Task: estimate the G0W0@ωB97X-D3(BJ)//ωB97X-D3(BJ) result for gaseous BCl3(NH3) (name: amminetrichloroboron).
Answer: binding energy of occupied level 1, counted from the highest, with levels of like energy grouped 10.7 eV, binding energy of occupied level 2, counted from the highest, with levels of like energy grouped 11.2 eV, binding energy of occupied level 3, counted from the highest, with levels of like energy grouped 11.7 eV, binding energy of occupied level 4, counted from the highest, with levels of like energy grouped 11.8 eV, binding energy of occupied level 5, counted from the highest, with levels of like energy grouped 14.0 eV and binding energy of occupied level 6, counted from the highest, with levels of like energy grouped 15.3 eV

Task: estimate the HSE06 result for C_i near the a-HfO2/a-InGaZn4O7 interface (1.1 Å into the amorphous InGaZn4O7 from interface 2, bonded to 3 O at charge +4, bonded to 1 In + 2 O at charge 0) (remark: one site in one model; one charge is only metastable; not converged with the cell's size; an unsure charge correction; its depth differs with its charge; this method missed its lab check).
Answer: +4/+3 CTL referenced to the VBM of amorphous InGaZn4O7 4.41 eV, depth of the (+4/+3) defect level below the conduction band edge of amorphous InGaZn4O7 -1.94 eV, +4/+3 CTL referenced to the VBM of amorphous HfO2 4.43 eV and depth of the (+4/+3) defect level below the conduction band edge of amorphous HfO2 1.12 eV

Task: estimate the TASK result for a Ge vacancy near the SiO2/strained Si0.5Ge0.5(001) interface (in-plane lattice parameter of Si) (z = 9.1 Å into Si0.5Ge0.5, with z = 0 at interface 2, site surrounded by 2 Ge and 2 Si nearest neighbours) (remark: one site in one model; not converged with the cell's size; the same calculation in HSE06 missed its lab check).
Answer: Fermi level position above the Si0.5Ge0.5 VBM where the stable charge state changes between 0 and -1 0.05 eV

Q: What does transition-state theory on r2SCAN+rVV10 give for a single Hf atom adsorbed on TiN(111) with a monolayer of NH in the positions the next N layer would occupy (remark: this method missed its lab check on barriers; the adatom is metastable, as it's lower once it enters or rearranges the surface; it has partly or wholly broken a bond of the surface; an idealized termination)?
A: The hopping rate per path in the easiest direction at 25 °C is 2.7e-14 s⁻¹, the hopping rate per path in the easiest direction at 100 °C is 5.2e-09 s⁻¹, the hopping rate per path in the easiest direction at 250 °C is 0.0054 s⁻¹ and the hopping rate per path in the easiest direction at 400 °C is 12 s⁻¹.

Task: estimate the rev-vdW-DF2 result for an ordered monolayer of C6H6O (R-OH → RO* + H*, R = phenyl, H* on a surface anion) on bare (10-10) surface of GaN (areal density 4.06 nm⁻², 2-molecule supercell) (remark: this kind of calculation missed its lab check).
Answer: monolayer height, measured from the uncoated surface's highest atom to the molecules' highest atom with H omitted 4.5 Å

Q: What does rev-vdW-DF2//r2SCAN+rVV10 give for the removal of one surface atom as GeF(g) on (2×1) Ge(100) with Cl on every dimer atom, one each, after 0.8 nm⁻² of the Cl is displaced by F (cell area 1.28 nm²) (remark: not checked against measurements; an upper bound)?
A: The E_rem, lowest value among the sites found, any ligands sourced from the surface is 3.78 eV.

Q: What does HSE06 on r2SCAN geometries give for diamond:Sn (Fd-3m host, 1.56% Sn occupancy of the C sites, 2.8×10²¹ dopants per cm³) (periodically doped with neutral impurities, r2SCAN cell parameters from before doping, excluding SOC) (remark: not checked against measurements)?
A: The dopant-induced VB edge shift (host-core reference) is 0.536 eV, the unfolded spectral weight of the valence band maximum is 65 %, the VBM weight on Sn is 14 %, the CBM shift upon doping, with host-core alignment is -0.041 eV, the CBM spectral weight is 92 % and the Sn character at the bottom of the conduction band is 4.5 %.

Task: estimate the HSE06 result for K_Al in ordered Ga0.875Al0.125As (No. 216) (atomically ordered alloy) (remark: spin-orbit coupling matters here, and is left out; a charge may not be stable).
Answer: double acceptor level (-2/-1) above Ev 0.82 eV and double acceptor level (-2/-1) below Ec 0.66 eV

Q: What does PBE0-D3(BJ) on a saddle from the learned potential OrbMol-v2 give for the gas-phase formation of WO(CH3)2Cl2 and Al(CH3)2Cl from WO(CH3)Cl3 and Al(CH3)3 via ligand exchange (remark: not checked against measurements; DFT didn't confirm this saddle)?
A: The saddle-point electronic energy relative to the reactant asymptote on the singlet PES (step 1 of 2) is -34.9 kJ mol⁻¹.

Q: What does HSE06 on r2SCAN geometries give for an O atom (bonded to 3 Ga; 3.71 Å from the defect) at interstitial H (charge +1; as a hydroxyl; nearest metals Ga at 2.3 Å, Ga at 2.5 Å, Ga at 2.5 Å, Ga at 2.7 Å and Zn at 2.8 Å) in a-GaZnO (Ga:Zn = 2:1) (remark: such values missed their lab check; a learned potential made the glass; includes a lasting rearrangement of the glass)?
A: The C_Q (e²qQ/h) of ¹⁷O is 5.47 MHz.

Task: estimate the DLPNO-CCSD(T)/CBS//B3LYP-D4 plus ωB97M-V/SMD solvation result for H2O + SiH3(OH) → SiH2(OH)2 + H2 (in water) (in pure water, 1 M undissociated molecules, continuum solvation only) (remark: checked against only a few measurements).
Answer: Gibbs free energy of reaction at 25 °C -83.3 kJ mol⁻¹

Task: estimate the rev-vdW-DF2 result for the reaction Al(dmap)Cl* → Al(dmap)* + Cl* on Al/Cu-terminated θ-CuAl2(101) (dmap: 1-dimethylamino-2-propoxide).
Answer: Al-Cl bond length in the transition state (breaking bond) 3.06 Å, imaginary frequency of the transition state (magnitude, rigid slab) 82 cm^-1, net charge on the adsorbate at the saddle point (Bader partitioning) -0.28 e and zero-point energy correction to the forward activation energy -0.02 eV

Task: estimate the r2SCAN+rVV10 on r2SCAN geometries result for decohesion at a (100) layer of indium atoms substituting for copper in Cu (copper) (No. 225) (1 In per 4 primitive in-plane unit cells (planar density 3.92 × 10¹⁴ cm⁻²), electrically neutral cell, fracture plane between layers initially 1.79 Å apart) (remark: the same calculation in r2SCAN missed its lab check).
Answer: relaxed ΔW_sep per In atom (bulk-to-surface E_seg, negative if embrittling) -1.29 eV and relative change in relaxed W_sep vs. the pure crystal -19.9 %

Q: What does r2SCAN give for Lu on Hf's site next to Ti on Hf's site in monoclinic HfO2 (P21/c) (in its lowest form at each charge) (remark: not checked against measurements)?
A: The relaxation volume of the defect with charge -1, electron chemical potential at the VBM is 1.3 Å^3, the charge-state -1 relaxation volume, Fermi level pinned to the conduction band edge is 0.4 Å^3, the rate of change of the formation energy with equibiaxial tensile strain in (001), charge -1, Fermi level at the top of the valence band is -5 meV/% and the ∂E_form/∂ε for [100] uniaxial loading with free lateral relaxation, tensile strain positive, charge -1, Fermi energy at the VBM is -40 meV/%.

Q: What does RPBE on r2SCAN geometries give for the recoil ejection of Br from the surface of rearranged form of amorphous InGaZnO4 with OH, then modified (OH replaced by Br: 1.7 per nm²) (kick along the outward normal to the Br atom, which has 1 Br-Ga bond to the surface and lies 0.85 Å below the highest atom, 1.16 nm² cell at 0 K) (remark: not checked against measurements; a learned potential made the glass)?
A: The unrelaxed binding energy of Br (cost of removal as a neutral atom, all atoms fixed) is 3.42 eV.

Q: What does PBEsol give for the band of the rock of CH3 bonded to Si (mixed with the antisymmetric Si-C stretch of CH3 bonded to Si; the 2nd highest in wavenumber of 3 such; 2 modes per cell) at the reacting site after the step SiMe3(NMe2) → SiMe3* + NMe2* on uncovered GaAs(110) (simulation cell of 1.4 nm²) (remark: the product may have lower forms)?
A: The ω_harm (intensity-weighted mean) is 731 cm^-1.

Task: estimate the HSE06 result for a Si vacancy with added H near the interface of HfO2/SiO2 on Si0.75Ge0.25(001) strained to Si (interface 1 (upper (001) face of Si0.75Ge0.25 under SiO2), 3.1 Å into Si0.75Ge0.25) (remark: one site in one model; a nearby site is lower; a lower state of another sort isn't counted; not checked against measurements).
Answer: hydrogen binding energy (positive when bound, relative to the free atom) for a charge-conserving reaction at q = -1 3.19 eV

Task: estimate the rev-vdW-DF2 result for the band of the symmetric C-H stretch of CH3 bonded to N (4 modes per cell) at the reacting site after the step Hf-O-H* + SiH(NMe2)3 → Hf-O-SiH(NMe2)2* + HNMe2 (earlier: HfCl4 binds at O-H and loses Cl as HCl, then H2O replaces the grafted group's Cl with OH, releasing HCl (three times)) on alpha-cristobalite SiO2 (101) surface carrying 4.9 × 10¹⁴ single silanols/cm² (simulation cell of 1.6 nm²) (remark: not checked against measurements; the product may have lower forms).
Answer: out-of-plane IR intensity per cell 87 km/mol

Task: estimate the rev-vdW-DF2 on r2SCAN+rVV10 geometries result for the reaction Si-N + HBr → Si-Br + H-N of one molecule with one Si-N bond in a-SiOCN (11 at.% H, Si40O40N18C10H14 supercell) (d(Si–N) = 1.75 Å, bond selected for a low-lying TS and product, attacked Si bonded to 2 O + 2 N, leaving N 3-fold coordinated by Si, angles 125°, 126° to the bond) (remark: not checked against measurements; the glass is a bond-switching model).
Answer: pre-reactive complex energy relative to the separated reactants (free molecule and empty glass) -0.59 eV

Q: What does PBEsol give for Li/Zr co-substituted wurtzite GaN with cation-site fractions of 8.33% Li and 16.7% Zr (cell and ions relaxed to zero stress, single Ga36Zr8Li4N48 SQS cell) (remark: not checked against measurements)?
A: The kt² is 9.7 %.

Q: What does RPBE//r2SCAN+rVV10 give for the reaction RuCp2 → C10H9Ru* + H* (dissociative adsorption) on Ir(111) with 0.25 ML O at fcc hollows, (2×2) cell (surface supercell of 1.02 nm²) (remark: r2SCAN+rVV10 missed its lab check on barriers; a higher saddle may lie on the way; the saddle covers only a later part of the step; the saddle covers only part of the step)?
A: The reverse reaction barrier is -0.04 eV.

Task: estimate the LAK on r2SCAN geometries result for AlAs (F-43m) at a substitutional Sn doping level of 3.4×10²⁰ cm⁻³ (Al-site dopant fraction x = 1.56%) (periodically doped with neutral impurities, r2SCAN cell parameters from before doping, excluding SOC) (remark: the same calculation in HSE06 missed its lab check; its carriers are neither clearly free nor bound).
Answer: computed change in Eg with doping (host-like valence edge to host-like conduction edge) -0.009 eV

Q: What does HISS give for Ir on Zr's site in monoclinic ZrO2 (P21/c) (net spin 4 μB at charge +3 and 3 μB at charge +2) (remark: the spin is unsure; such values missed their lab check)?
A: The Franck–Condon energy EFC in final charge state +3, from the ground-state geometry of initial charge state +2 is 1.28 eV, the Huang–Rhys factor on the q = +3 potential energy surface, starting from the q = +2 structure is 32, the effective mode energy in charge state +3, one-dimensional +3/+2 configuration coordinate is 35 meV, the Franck–Condon energy EFC in final charge state +2, from the ground-state geometry of initial charge state +3 is 1.36 eV, the Huang–Rhys factor on the q = +2 potential energy surface, starting from the q = +3 structure is 32 and the effective mode energy in charge state +2, one-dimensional +3/+2 configuration coordinate is 38 meV.

Q: What does rev-vdW-DF2 give for Al(CH3)3* → Al(CH3)2* + CH3* on Co(0001) (remark: this method missed its lab check; it probably has a faster way to split; an earlier saddle may be higher; a reactant or product has no intact minimum; further bonds break past the saddle)?
A: The ETS relative to the gas-phase reactant is -1.34 eV.